Calculated properties

| formula | symmetry | case | theory | result |
|---|---|---|---|---|
| hafnium (Hf) | P63/mmc, No. 194 | O interstitial at the (0001) I2 stacking fault | r2SCAN | d_min(O–X) at the minimum-energy site in the fault, X = any neighbouring atom 2.225 angstrom; nearest-neighbor distance of O far from the fault 2.249 angstrom; ΔV_rel at a site remote from the fault plane 2.6 Å^3 |
| indium(III) phosphide (InP) | F-43m, No. 216 | O substituting for P at the In core of a 30° Shockley partial, Burgers vector 1/6⟨112⟩, line along ⟨110⟩, glide plane (111), core structure: glide set, with its core atoms paired along the line, one defect per 16.7 Å of line | r2SCAN | shortest interatomic distance to O at the core in charge state +1 2.25 angstrom; q_Löwdin(O) at the dislocation core, defect charge q = +1 -0.72 e; distance from the dislocation core center to the most stable site, q = +1 3.4 angstrom; ΔV/V (Voronoi) of its most favorable site in the clean core (q = +1) -0.6 % |
| silicon carbide (SiC) | P63mc, No. 186 | interstitial O at the Si core of the vacancy-type Frank partial dislocation, 4H polytype, Burgers vector 1/4[0001], line along ⟨11-20⟩, fault plane (0001), lowest core structure found, one defect per 12.3 Å of line | r2SCAN | shortest interatomic distance to O at the core in charge state 0 1.64 angstrom; q_Löwdin(O) at the dislocation core, defect charge q = 0 -0.80 e; distance from the dislocation core center to the most stable site, q = 0 1.1 angstrom; ΔV/V (Voronoi) of its most favorable site in the clean core (q = 0) 8.8 % |
| gallium(III) arsenide (GaAs) | F-43m, No. 216 | interstitial O at the full screw dislocation core, Burgers vector 1/2⟨110⟩, line along ⟨110⟩, core structure: glide set, reconstructed with a double period, one defect per 16.0 Å of line | r2SCAN | d_min(O–X) in bulk, X = any neighboring atom, charge state 0 1.75 angstrom; Lowdin charge of O, bulk defect in charge state 0 -0.73 e; defect-induced volume change upon relaxation in the bulk, charge 0 13.2 Å^3 |